First-principles data

bare rutile GeO2(110), recoil ejection of Ge from the surface, kick along the outward normal to the Ge atom, which has 5 Ge-O bonds to the surface and lies 1.48 Å below the highest atom, 1.07 nm² cell at 0 K, one trajectory after a recoil of 15.68 eV by r2SCAN molecular dynamics -> rise of the Ge (at 77.42 fs) 3.55 Å, rise of the Ge (at 95.42 fs) 4.02 Å, rise of the Ge (at 116.42 fs) 4.51 Å